Calculated properties

r2SCAN run on LiMnRh4Al6 in P-3m1, trigonal finished: maximum on-site magnetic moment = 3.37 Bohr magnetons, magnetization = 0.00 T, absolute spin polarisation at the Fermi level = 0.00 %, magnetic energy difference ΔE = E_other − EFM (lowest-energy other order) = -15 meV per magnetic atom
r2SCAN run on Ba3Sc4O9 in R-3, rhombohedral, (01-12) slab finished: IP = 4.3 eV